Computed values

We ran MACE-MPA-0 (machine-learned potential) on Cd4MnSe5 (space group No. 160) (at a pressure of 1 GPa) and found that its volume is 28.8 Å3/atom.